Simulation summary

Within r2SCAN-D4//ωB97X-D3(BJ), the complex of ZrClF₃ with AlCl₂F formed when ZrF₄ and AlCl₃ exchange ligands in the gas phase (in the singlet electronic state) (remark: not checked against measurements) is found to have a relative enthalpy at 298 K (vs. separated reactants) of -151.6 kJ mol⁻¹.
Within a collision-limit estimate on CCSD(T)//PBE0-D3(BJ), the gas-phase reaction Ru(MeCp)(dmpd) → Ru(dmpd) + MeCp (dmpd: 2,4-dimethylpentadienyl) (remark: not checked against measurements) is found to have a log10(k∞,max/s⁻¹) at 200 °C of -39.2, a log10(k∞,max/s⁻¹) at 300 °C of -28.6 and a log10(k∞,max/s⁻¹) at 400 °C of -21.1.
Cr incorporated on the Ge sublattice (Cr(Ge)) in α-quartz GeO₂ (chemical potentials referenced to the elemental phases) was studied in r2SCAN with HSE06 band edges (remark: not checked against measurements), where its formation energy (EF = Eg/2) equals -0.29 eV and its favoured charge state with the Fermi energy at the middle of the band gap equals 0.00 e.
Within HSE06, N in an interstitial position (Nᵢ) in InGaZnO₄ (P2/m, No. 10) (cation-ordered structure, total magnetic moment 2 μB for q = +1 and 1 μB for q = 0, metastable configuration at q = +1) (remark: one charge is never the lowest (negative U)) is found to have a ΔQ (+1/0) of 3.23 amu^½ Å and a largest atom displacement on changing charge state, +1/0 of 0.18 angstrom.
Fe incorporated on the In sublattice (Fe(In)) in cubic InP (F4̄3m, No. 216) (overall spin moment 5 μB when the defect charge is 0, 4 μB when it is -1) was studied in HISS (remark: this level is far from its measurements; such values missed their lab check), where its emission linewidth at 0 K for electron capture by the 0 charge state equals 0.15 eV and its FWHM at 0 K of the luminescence from hole capture by a centre of charge -1 equals 0.15 eV.
The band of the umbrella of GeH3 bonded to Si (one mode per cell) at the reacting site after the step GeH4(g) → GeH3* + H* (at the two atoms of one dimer (bare Si and bare Si)) on bare Si(001)-2×1 (2.4 nm² surface cell) was studied in r2SCAN+rVV10 (remark: the product may have lower forms), where its harmonic vibrational frequency equals 779 cm⁻¹ and its harmonic vibrational frequency upon H-to-D isotopic substitution equals 559 cm⁻¹.
Within r2SCAN-D4//PBE0-D3(BJ), the gas-phase reaction PMe2(NHMe) → PMe2 + NHMe (remark: not checked against measurements) is found to have a bond strength as the dissociation enthalpy at T = 298 K of 285.1 kJ mol⁻¹.
polar o-Hf₀.₅Zr₀.₅O₂ with 18.8% of the cations replaced by Yb and 4.69% of the O sites left vacant as compensation (fully relaxed Hf₁₃Zr₁₃Yb₆O₆₁ supercell, one special quasi-random structure) was studied in r2SCAN+rVV10 (remark: the polar phase is strongly distorted), where its cell volume divided by the number of cation sites equals 34.13 Å3 and its mean polar displacement of the anions from their fluorite sites equals 0.189 angstrom.
Within transition-state theory on r2SCAN+rVV10 (no better than guessing on published processes), the initial uptake of bis(ethylbenzene)molybdenum after the inhibitor acetylacetone (enol) (100 Pa; a layer with a one-molecule gap in each cell wherever it stays) on clean TiN(100) versus amorphous SiO₂ with a surface OH density of 4.1 per nm² (precursor partial pressure 10 Pa) (remark: this method missed its lab check on sticking probabilities; first steps on ideal surfaces, not a film's selectivity; one patch of a glass that a learned potential made; the limits are for a further step that takes 1 s or no time; the slab has a lower form; this approach missed its lab check on selectivity; uptake on SiO2 is rough; uptake on TiN(100) is rough) is found to have a lower limit of log10 of the uptake rate on TiN(100) over that on SiO₂ at 150 °C of -14.3, a lower limit of log10 of the uptake rate on TiN(100) over that on SiO₂ at 250 °C of -11.6, a lower limit of log10 of the uptake rate on TiN(100) over that on SiO₂ at 350 °C of -9.7, a log10 of the TiN(100)/SiO₂ uptake rate ratio, upper limit, at 150 °C of -12.9, a log10 of the TiN(100)/SiO₂ uptake rate ratio, upper limit, at 250 °C of -7.8 and a log10 of the TiN(100)/SiO₂ uptake rate ratio, upper limit, at 350 °C of -4.3.
Within r2SCAN on r2SCAN+rVV10 geometries, the reaction Si-H + CH3OH → Si-OCH3 + H2 of one molecule with one Si-H bond in a-SiN:H with 20 at.% H (Si₄₄N₆₂H₂₆ model) (one representative bond, length 1.48 Å, reacting Si center with 1 H and 3 N neighbors, departing H with 1 Si) (remark: not checked against measurements; the glass is a bond-switching model) is found to have a pre-reactive complex energy relative to the separated reactants (free molecule and empty glass) of 0.45 eV.
Within r²SCAN, a Zn atom (bonded to 4 O; 4.00 Å from the defect) at interstitial H (charge -1; as H on metal; nearest metals In at 1.7 Å, Ga at 2.6 Å, Zn at 2.7 Å, Ga at 2.8 Å and Zn at 3.1 Å) in amorphous multicomponent oxide with In, Ga and Zn cations in a mole ratio of 2:1:3 (remark: not checked against measurements; a learned potential made the glass; usually not the lowest form at this charge; includes a lasting rearrangement of the glass; without the cell's charged background, about 0.2 eV higher per unit of positive charge; with the core hole its sign may differ) is found to have a Zn 1s XPS binding energy shift (initial-state approximation) referenced to the mean of all Zn sites in the defect-free film of -0.02 eV and a Zn 1s binding energy shift without final-state effects, relative to the same atom in the absence of the defect of 0.06 eV.
Interstitial Mo in Dy2O3 (Ia-3) was studied in DD-RSH-CAM, where its d_min(Mo–O), q = +6 equals 1.88 angstrom, its d_min(Mo–O), q = +5 equals 1.87 angstrom, its d_min(Mo–O), q = +4 equals 1.99 angstrom, its d_min(Mo–O), q = +3 equals 2.11 angstrom, its d_min(Mo–O), q = +2 equals 2.17 angstrom and its d_min(Mo–O), q = +1 equals 2.24 angstrom.
O interstitial in 2:1:1 (In:Ga:Zn) amorphous In-Ga-Zn oxide (at a site where it rests at charge 0 as a peroxide ion, with O bonded to In at 2.25 Å, In at 2.38 Å, In at 2.43 Å, and O bonded to In at 2.27 Å, Ga at 2.34 Å, In at 2.47 Å, Fermi level at the conduction band minimum, against ½O2) was studied in r²SCAN (remark: a learned potential made the glass; not checked against measurements, and a related check on crystals missed; a single hole may be bound too weakly; one site in one model; includes a lasting rearrangement of the glass), where its formation energy in charge state -1 equals 0.02 eV.
Within rev-vdW-DF2, the reaction Ru(EtCp)(dmpd)* + O* → Ru(dmpd)* + cyclo[C(CH2CH3)(O)CHCHCHCH]* on Ru(10-15) (dmpd: 2,4-dimethylpentadienyl) (remark: this method puts whole depositions too far uphill) is found to have a ΔrE for separately adsorbed species of -0.43 eV.
Within r²SCAN, Ti in an interstitial position (Tiᵢ) in monoclinic HfO₂ (overall spin moment 0 μB when the defect charge is +2, 1 μB when it is +1) (remark: the spin is unsure; a lower electronic state was found; the host also self-traps holes; such values missed their lab check) is found to have a FWHM at 0 K of the luminescence from hole capture by a centre of charge +1 of 0.48 eV.
the reaction Al(N(CH3)2)(CH3)* → Al(N(CH3)2)* + CH3* on Mo(110) was studied in harmonic transition-state theory on r2SCAN+rVV10//rev-vdW-DF2 (remark: the same calculation in rev-vdW-DF2 missed its lab check on barriers), where its decadic logarithm of the forward rate coefficient in s⁻¹ at 200 °C equals 5.5, its decadic logarithm of the forward rate coefficient in s⁻¹ at 300 °C equals 6.5, its decadic logarithm of the forward rate coefficient in s⁻¹ at 400 °C equals 7.1 and its base-10 logarithm of the per-site reverse rate constant in s⁻¹ at 300 °C and unit coverages equals 5.6.
a single Cu adatom on Ta(110) with Zn in a quarter of its top layer was studied in PBEsol (remark: the same calculation in r2SCAN+rVV10 missed its lab check on metal adatoms; the added element's arrangement is assumed), where its adsorption energy relative to the free atom (negative = bound) equals -3.837 eV.
Within rev-vdW-DF2, SiH₃SiH₂ on Si-precovered Ir(111) (7.8 Si/nm²) (supercell area of 1.03 nm²) is found to have a net charge of the adsorbed species by Bader analysis of 0.25 e, a change in surface work function after adsorption of -0.31 eV and a highest adsorbate normal-mode frequency (harmonic approximation) of 2163 cm⁻¹.
Within scalar-relativistic r2SCAN, an isolated V⁰–Ba⁰ atom pair (positive sign corresponds to δ+ on Ba, lowest electronic state obtained) is found to have a dipole moment at R = 0.3 Å of 0.86 D, a dipole moment at R = 0.35 Å of -0.42 D, a dipole moment at R = 0.4 Å of -2.07 D, a dipole moment at R = 0.45 Å of -1.52 D, a dipole moment at R = 0.5 Å of -1.77 D and a dipole moment at R = 0.6 Å of -2.05 D.
Within LDA, wurtzite AlN alloyed with B at 8.33% of the cation sites ((0001) monodomain film, in-plane biaxial strain +3%, a single quasi-random Al₄₄B₄N₄₈ configuration) (remark: not checked against measurements) is found to have a piezoelectric stress constant e33 of 2.35 C/m², a piezoelectric stress constant e31 of -0.49 C/m², a piezoelectric stress constant e15 of -0.07 C/m² and an e31,f of -1.43 C/m².
an intermediate of the gas-phase ligand exchange Ti(N(CH3)2)4 + BH3 → TiH(N(CH3)2)3 + BH2N(CH3)2 (S = 0, new bonds formed and old bonds not yet broken) was studied in ωB97X-D3(BJ), where its r_B–N (bond formed during the reaction) equals 1.55 angstrom and its Mayer bond index of the B-N bond that the reaction creates equals 0.86.
the gas-phase dissociative ionization e⁻ + SiH(NH2)2 → Si(NH2)2⁺ + H + 2 e⁻ was studied in ωB97M-V//ωB97X-D3(BJ) (remark: not checked against measurements), where its reaction threshold energy from thermochemistry at 0 K equals 9.85 eV.
the gas-phase dissociation NbMe3⁻ → NbMe2⁻ + CH3 was studied in ωB97M-V//ωB97X-D3(BJ) (remark: not checked against measurements; a ground state's spin is unsure), where its dissociation energy D_0 equals 2.92 eV.
Within r2SCAN+rVV10, one Na atom on free-standing monolayer h-BN with a six-atom hole (one ring) whose 6 rim atoms each carry one H (remark: not checked against measurements) is found to have a through-plane migration barrier across the sheet from the landing site of 1.12 eV.
Within ωB97M-V//ωB97X-D3(BJ), the homogeneous gas-phase silylation step SiCl₄ + SiH₄ → SiH₃SiCl₃ + HCl (remark: not checked against measurements) is found to have a ΔH_rxn at 298 K of 90.9 kJ mol⁻¹, a Gibbs free energy change for the reaction at 100 °C and 1 bar of 82.5 kJ mol⁻¹, a Gibbs free energy change for the reaction at 200 °C and 1 bar of 80.4 kJ mol⁻¹, a Gibbs free energy change for the reaction at 300 °C and 1 bar of 78.2 kJ mol⁻¹ and a Gibbs free energy change for the reaction at 400 °C and 1 bar of 75.9 kJ mol⁻¹.
Within RPBE//rev-vdW-DF2, cyclo-[CH₂CH₂CHCHCH] on Si-terminated NbSi₂(101̄2) (remark: the same calculation in rev-vdW-DF2 missed its lab check) is found to have a reaction energy of formation from gaseous CH₄ and gaseous H₂ of 5.70 eV.
Within DD-r2SCAN + one-dimensional multiphonon theory with HSE06 coupling, a pair made of Cd incorporated on the Ga sublattice and a N vacancy defect (Cd(Ga)–Vac(N)) in wurtzite GaN (overall spin moment 1 μB when the defect charge is +1, 0 μB when it is 0) (remark: one charge is never the lowest (negative U); other routes probably dominate; such values missed their lab check badly, and real capture can be far faster) is found to have a direct multiphonon electron capture cross-section at 300 K, charge state +1 of 6.9e-24 cm².
An O atom (in C2H5Cl2HfO2; bonded to H, C and Hf) of the adsorbed product of the step O-HfCl3* + glycol → O-HfCl2(OCH2CH2OH)* + HCl (earlier: HfCl4 binds at O-H and loses Cl as HCl) on (101) face of alpha-cristobalite SiO₂ carrying 4.9 hydroxyls per square nanometre as single silanols (areal coverage of 0.61 per square nanometer) was studied in r2SCAN ΔSCF on r2SCAN+rVV10 geometries (remark: not checked against measurements; the product may have lower forms), where its core-level O 1s binding-energy shift (relative to O bonded to H and C in gaseous glycol, the mean over its unlike such atoms) equals 1.36 eV, its initial-state part of the O 1s shift (relative to O bonded to H and C in gaseous glycol, the mean over its unlike such atoms) equals 2.45 eV and its final-state (screening) part of the O 1s shift (relative to O bonded to H and C in gaseous glycol, the mean over its unlike such atoms) equals -1.09 eV.
Within r2SCAN+rVV10//rev-vdW-DF2, the reaction CH2NH* → CH2* + NH* on Si-terminated MnP-type RhSi(011) (axes b < a < c) (remark: the same calculation in rev-vdW-DF2 missed its lab check) is found to have an energy barrier for the surface reaction from the adsorbed initial state of 1.63 eV and a transition-state level on the energy profile, with the gas-phase reactant as zero of -0.06 eV.
gaseous Fe(CO)4(PH3) was studied in PBE0-D3(BJ), where its μ equals 3.53 D, its highest occupied molecular orbital eigenvalue, ε_HOMO equals -6.80 eV, its computed HOMO–LUMO gap equals 5.62 eV, its zero-point vibrational energy equals 166.0 kJ mol⁻¹, its entropy at 298 K and standard pressure equals 445 J/(mol K) and its calculated harmonic wavenumber of the strongest IR absorption band equals 2072 cm⁻¹.
A surface O atom (bonded to H and 2 Al, and to Ru of the adsorbate; donating 2 H bonds to O; 0.1 Å above the adsorbate-free surface's top heavy atom) beside the adsorbed product of the step Ru(dmbd)(CO)3 → Ru(dmbd)(CO)2* + CO (dmbd = 2,3-dimethylbutadiene) on α-Al₂O₃ (0001) (hydroxylated, bridging OH: 15.3 nm⁻²) (areal coverage of 0.73 per square nanometer) was studied in PBEsol ΔSCF on r2SCAN+rVV10 geometries (remark: its lab check passed, but had no case like this; the product may have lower forms), where its O 1s XPS peak position on a binding-energy scale zeroed at the adsorbate-free surface's vacuum level and calibrated with one measured line equals 535.74 eV and its O 1s chemical shift referenced to the substrate's own O 1s line equals 1.40 eV.
Within r²SCAN, the 15 non-hydroxyl O atoms (those within 4 Å of the defect) at interstitial H (charge -1; as a hydroxyl; nearest metals Ga at 2.4 Å, Ga at 2.4 Å, Ga at 2.5 Å, Ga at 2.8 Å and Ga at 3.2 Å) in amorphous-phase Ga₂O₃ (remark: not checked against measurements; a learned potential made the glass; metals trap two of the electrons, and in HSE06 such forms are almost never as stable as charge +1; includes a lasting rearrangement of the glass; without the cell's charged background, about 0.2 eV higher per unit of positive charge) is found to have an initial-state ⟨EB(defect) − EB(no defect)⟩ for the O 1s level of the same atoms of -0.05 eV.